r2SCAN+rVV10 gives tetragonal (P4mm) PbTiO₃(001) sandwiched between short-circuited Rh(001) electrodes (16 cation planes, TiO₂/PbO terminated (bottom/top), fcc Rh electrodes strained to the film, abrupt monodomain model) (remark: not checked against measurements; carriers spilled into the film in r2SCAN+rVV10, so barriers and fields reflect a pinned band edge, not the interface) a ferroelectric modulation of the two-interface mean electron barrier (P↑ minus P↓) of 0.64 eV and a top electrode (TE) bias at which neither polarisation direction is energetically favoured (first-order approximation) of 0.55 V.
RPBE on r2SCAN+rVV10 geometries gives tetragonal (P4mm) BaTiO₃(001) sandwiched between short-circuited Pt(001) electrodes (thickness 17 cation planes, BaO ends, fcc Pt electrodes strained to the ferroelectric, ideal sharp monodomain model, complete Pb replacement of the top interface's outermost cations) (remark: not checked against measurements) a ferroelectric modulation of the two-interface mean electron barrier (P↑ minus P↓) of -0.34 eV and an up-polarity energy with respect to down polarity of 0.55 J/m².
LDA on r2SCAN+rVV10 geometries gives a wurtzite Al₀.₆₇Sc₀.₃₃N(0001) film sandwiched between two Mo(110) electrodes under short-circuit boundary conditions (8 cation planes thick, ordered alloy with zigzag chains of the rarer cation, bcc Mo strained to fit the film, abrupt single-domain model, with Nb in place of the metal of the electrode's first plane at its top interface) (remark: not checked against measurements) a ferroelectric modulation of the two-interface mean electron barrier (P↑ minus P↓) of 0.10 eV and an up-polarity energy with respect to down polarity of 0.39 J/m².
RPBE on r2SCAN+rVV10 geometries gives ferroelectric orthorhombic (Pca2_1) Hf₀.₅Zr₀.₅O₂(111) sandwiched between short-circuited Pt(111) electrodes (6 cation planes thick, ordered alloy, fcc Pt strained to fit the film, abrupt single-domain model, polarization counted from cubic fluorite, with 1/2 O added and 1/2 H added for each outermost cation at its top interface) (remark: not checked against measurements; an electrode reconstructed) a ferroelectric modulation of the two-interface mean electron barrier (P↑ minus P↓) of -0.02 eV and an up-polarity energy with respect to down polarity of -0.17 J/m².
r2SCAN+rVV10 gives a shorted capacitor of polar (Pca21) HfO2 (001) between Ti-ended TiN(111) electrodes (8 cation planes thick, rock-salt TiN strained to fit the film, abrupt single-domain model, polarization counted from cubic fluorite, with 1/2 O removed and 1/2 F added for each outermost cation at its top interface) (remark: not checked against measurements) a ferroelectric modulation of the two-interface mean electron barrier (P↑ minus P↓) of -0.28 eV, an up-polarity energy with respect to down polarity of -0.20 J/m² and a top electrode (TE) bias at which neither polarisation direction is energetically favoured (first-order approximation) of 0.19 V.
RPBE on r2SCAN+rVV10 geometries predicts that an orthorhombic (Pca2_1) ZrO₂(111) ferroelectric capacitor with Ru(0001) electrodes at zero bias (6 cation planes thick, hcp Ru strained to fit the film, abrupt single-domain model, polarization counted from cubic fluorite, with 1/2 F added for each outermost cation at its top interface) (remark: not checked against measurements; rough, as the potential in the film isn't linear) has a ferroelectric modulation of the two-interface mean electron barrier (P↑ minus P↓) of 0.05 eV.
PBEsol on r2SCAN+rVV10 geometries gives a polar Pca2_1 Hf₀.₅Zr₀.₅O₂(001) slab between the Ti faces of two TiN(111) electrodes shorted together (8 cation planes thick, ordered alloy, rock-salt TiN strained to fit the film, abrupt single-domain model, polarization counted from cubic fluorite, with Y in place of all the outermost cations and 1/2 O removed for each outermost cation at its top interface) (remark: not checked against measurements) a ferroelectric modulation of the two-interface mean electron barrier (P↑ minus P↓) of -0.39 eV and an up-polarity energy with respect to down polarity of -0.53 J/m².
r2SCAN+rVV10 predicts that a zero-bias junction of w-Al₀.₆₇Sc₀.₃₃N(0001) with Ti-terminated TiN(111) on both sides (8 cation planes thick, ordered alloy with zigzag chains of the rarer cation, rock-salt TiN strained to fit the film, abrupt single-domain model, with 1/3 H added for each outermost cation at its top interface) (remark: not checked against measurements; the electrode is strained by up to 5.6%) has a ferroelectric modulation of the two-interface mean electron barrier (P↑ minus P↓) of -0.19 eV, an up-polarity energy with respect to down polarity of -0.40 J/m² and a top electrode (TE) bias at which neither polarisation direction is energetically favoured (first-order approximation) of 0.17 V.
LDA on r2SCAN+rVV10 geometries gives a wurtzite Al₀.₆₇Sc₀.₃₃N(0001) film sandwiched between two Pt(111) electrodes under short-circuit boundary conditions (8 cation planes thick, ordered alloy with zigzag chains of the rarer cation, fcc Pt strained to fit the film, abrupt single-domain model, with Ru in place of the metal of the electrode's first plane at its top interface) (remark: not checked against measurements; an electrode reconstructed) a ferroelectric modulation of the two-interface mean electron barrier (P↑ minus P↓) of -0.09 eV and an up-polarity energy with respect to down polarity of 1.39 J/m².
r2SCAN+rVV10 predicts that a shorted capacitor of polar (Pca21) ZrO2 (001) between Ti-ended TiN(111) electrodes (8 cation planes thick, rock-salt TiN strained to fit the film, abrupt single-domain model, polarization counted from cubic fluorite, with 1/2 O removed for each outermost cation at its top interface) (remark: not checked against measurements; a band edge is near the Fermi level in r2SCAN+rVV10, so carriers may spill into the film; electrons in the film probably pin an interface's barrier) has a ferroelectric modulation of the two-interface mean electron barrier (P↑ minus P↓) of -0.17 eV.
RPBE on r2SCAN+rVV10 geometries predicts that an orthorhombic (Pca2_1) Hf₀.₅Zr₀.₅O₂(111) ferroelectric capacitor with Ru(0001) electrodes at zero bias (6 cation planes thick, ordered alloy, hcp Ru strained to fit the film, abrupt single-domain model, polarization counted from cubic fluorite, with Mo in place of the metal of the electrode's first plane at its top interface) (remark: not checked against measurements) has a ferroelectric modulation of the two-interface mean electron barrier (P↑ minus P↓) of -0.07 eV and an up-polarity energy with respect to down polarity of 0.09 J/m².
RPBE on r2SCAN+rVV10 geometries predicts that an orthorhombic (Pca2_1) ZrO₂(001) ferroelectric capacitor with Mo(110) electrodes at zero bias (8 cation planes thick, bcc Mo strained to fit the film, abrupt single-domain model, polarization counted from cubic fluorite, with 1/2 O added and 1/2 H added for each outermost cation at its top interface) (remark: not checked against measurements) has a ferroelectric modulation of the two-interface mean electron barrier (P↑ minus P↓) of 0.06 eV and an up-polarity energy with respect to down polarity of -0.07 J/m².